## CGaHf (P4/nmm, #129)
r2SCAN meta-GGA results
E_f: -0.38 eV/atom

## Ir4Si3 (R-3m, #166)
r2SCAN meta-GGA results
E_f: -0.59 eV/atom